Task: estimate the ωB97M-V//ωB97X-D3(BJ) result for the gas-phase dissociation TaO(OMe)3⁺ → TaO(OMe)2⁺ + OCH3 (remark: not checked against measurements).
Answer: ΔE_diss(0 K) 2.90 eV

Q: What does r²SCAN-D4//ωB97X-D3(BJ) give for the gas-phase dissociative ionization e⁻ + BBr3(OMe2) → BBr3 + Me2O⁺ + 2 e⁻ (remark: not checked against measurements)?
A: The thermochemical reaction threshold ΔE(0 K) is 9.95 eV.